{"formula": "K2Hg2STeSe", "sg": "Cm", "xc": "MACE-MPA-0 (machine-learned potential)", "lowest optical phonon at the zone centre (negative if imaginary) [cm⁻¹]": 10.65}
{"formula": "orthorhombic La₄PtSeS₂", "sg": "Imma", "case": "Imma order with 46% unlike pairs", "xc": "PBEsol", "formation energy [eV per atom]": -1.85}
{"formula": "monoclinic Cd₈SeS₃Te₄", "sg": "Pm", "case": "at 1 GPa", "xc": "PET-MAD-S 1.6 (machine-learned potential)", "volume [Å³ per atom]": 29.8}
{"formula": "triclinic C₃₂H₃₄N₂O₂Te₂", "sg": "P-1", "xc": "rVV10", "calculated smallest direct gap [eV]": 0.746}
{"formula": "VWO4", "sg": "Pmn21", "xc": "r2SCAN", "remark": "doubtful", "shear modulus (Hill average) [GPa]": 56.16, "Young's modulus (Hill average) [GPa]": 145.5, "Poisson's ratio (Hill average)": 0.295, "longitudinal speed of sound in a polycrystal [km/s]": 5.173, "transverse speed of sound in a polycrystal [km/s]": 2.790, "elastic Debye temperature [K]": 411.2}
{"formula": "Mg2Cd3SeSTe3", "sg": "C2221", "xc": "GW (G₀W₀@r2SCAN)", "calculated smallest direct gap [eV]": 2.305}
{"formula": "AsO", "sg": "C2/c", "case": "at 3 GPa", "xc": "r2SCAN+D3(BJ)", "volume [Å³ per atom]": 15.5}
{"formula": "monoclinic Sc₂Ge₂Se₇", "sg": "C2/m", "xc": "r2SCAN", "density [g/cm³]": 4.364, "mean distance to the nearest neighbour [Å]": 2.417, "lattice constant a [Å]": 8.944, "lattice constant b [Å]": 11.06, "lattice constant c [Å]": 6.212, "β of the conventional cell [°]": 102.7}
{"formula": "rhombohedral ZnInPS", "sg": "R3m", "xc": "N12", "hole mass (harmonic mean over directions) [m_e]": 0.263, "shear modulus (Hill average) [GPa]": 33.81, "Young's modulus (Hill average) [GPa]": 87.37, "elastic constant C11 [GPa]": 121.8, "elastic constant C12 [GPa]": 46.68}
{"formula": "tetragonal AgAl₃In₂Se₈", "sg": "P-4", "xc": "r2SCAN", "hole mass (harmonic mean over directions) [m_e]": 0.993, "median energy of the optical transitions [eV]": 5.644}
{"formula": "orthorhombic Hf₂Nb₃MoN₆", "sg": "Amm2", "case": "-3% biaxial strain in the (001) plane, other dimensions held", "xc": "HSE06", "density of states within about 0.4 eV of the Fermi level [states/eV per atom]": 0.249, "energy relative to the unstrained cell [meV/atom]": 51.33, "mean in-plane stress, positive in tension [GPa]": -27.45}
{"formula": "tetragonal MoMnAs", "sg": "P4/nmm", "xc": "r2SCAN+rVV10", "calculated band gap [eV]": 0.00}
{"formula": "monoclinic Zr₃Ti₂VCu₂", "sg": "C2", "xc": "HSE06", "calculated band gap [eV]": 0.00}
{"formula": "tetragonal MnNi₇", "sg": "P4/mmm", "xc": "r2SCAN", "net magnetic moment [μB per atom]": 0.51}
{"formula": "MgSiO₃ post-perovskite", "case": "-3% biaxial strain in the (001) plane", "xc": "PBEsol", "median energy of the optical transitions [eV]": 13.47, "energy relative to the unstrained cell [meV/atom]": 26.09, "mean in-plane stress, positive in tension [GPa]": -17.53}
{"formula": "HfRu3C", "sg": "Pm-3m", "case": "-1.6% biaxial strain in the (110) plane", "xc": "r2SCAN", "density of states within about 0.2 eV of the Fermi level [states/eV per atom]": 0.262, "energy relative to the unstrained cell [meV/atom]": 12.71, "mean in-plane stress, positive in tension [GPa]": -9.618}
{"formula": "cubic MnTcF₆", "sg": "Fm-3m", "case": "no spin", "xc": "WC", "remark": "doubtful: it includes the strain energy of another functional's geometry", "energy relative to the ferromagnetic start [meV per Mn atom]": 3076}
{"formula": "tetragonal PdAu₆Sn", "sg": "I4/mmm", "xc": "r2SCAN", "volume [Å³ per atom]": 17.7}
{"formula": "rhombohedral LiAuCl₂", "sg": "R-3m", "xc": "G0W0+BSE", "binding energy of the lowest direct exciton [eV]": 1.348, "refractive index at 589 nm with excitons": 1.968}
{"formula": "monoclinic C₂H₁₂N₁₂O₄", "sg": "C2/c", "xc": "TASK", "mean electron effective mass [electron masses]": 7.25}
{"formula": "V3CoGaTe8", "sg": "R3m", "xc": "HSE06", "remark": "doubtful: the cell's symmetry or starting geometry may have kept it from a lower structure", "largest spin moment on one atom [μB]": 1.950}
{"formula": "orthorhombic Ti₂BiSb₃", "sg": "Fmm2", "case": "+1% biaxial strain in the (001) plane", "xc": "HSEsol", "density of states within about 0.2 eV of the Fermi level [states/eV per atom]": 0.190}
{"formula": "trigonal NaAgBaFeV₂O₈", "sg": "P3m1", "xc": "r2SCAN", "lattice constant a [Å]": 5.495, "lattice constant c [Å]": 6.922, "density [g/cm³]": 5.081, "mean distance to the nearest neighbour [Å]": 1.893}
{"formula": "orthorhombic Ga₆AlPSb₆", "sg": "Imm2", "case": "-3% biaxial strain in the (001) plane", "xc": "PET-OMat-S (machine-learned potential)", "volume [Å³ per atom]": 27.5}
{"formula": "CoPt2Ni5", "sg": "I4/mmm", "xc": "EAM (force field)", "shear modulus (Hill average) [GPa]": 59.55, "Young's modulus (Hill average) [GPa]": 161.2, "elastic constant C11 [GPa]": 246.8, "elastic constant C12 [GPa]": 157.8, "elastic constant C13 [GPa]": 164.0, "elastic constant C33 [GPa]": 196.9}
{"formula": "Nb3HfSi2Sn2", "sg": "P-6m2", "xc": "HSE06", "calculated band gap [eV]": 0.00}
{"formula": "tetragonal Ni₂PdAl", "sg": "P4/mmm", "xc": "r2SCAN", "net magnetic moment [μB per atom]": 0.21}
{"formula": "tetragonal WCr₂PtC", "sg": "P4/mmm", "case": "-0.5% biaxial strain in the (001) plane", "xc": "rMGGAC", "net magnetic moment [μB per atom]": 0.00}
{"formula": "orthorhombic Sc₂S₃", "sg": "Fddd", "case": "at 1 GPa", "xc": "PET-OMat-S (machine-learned potential)", "volume [Å³ per atom]": 21.2}
{"formula": "trigonal Pb₂NiF₆", "sg": "P-3m1", "xc": "WC", "largest spin moment on one atom [μB]": 1.627}
{"formula": "cubic SrPbGe₂O₆", "sg": "Fm-3m", "xc": "WC", "shear modulus (Hill average) [GPa]": 122.5, "Young's modulus (Hill average) [GPa]": 301.0, "elastic constant C11 [GPa]": 313.2, "elastic constant C12 [GPa]": 120.3, "elastic constant C44 [GPa]": 143.8, "Poisson's ratio (Hill average)": 0.228}
{"formula": "cubic MgCdGe", "sg": "F-43m", "case": "+1.5% uniaxial strain along [111]", "xc": "HSE06", "volume [Å³ per atom]": 22.4}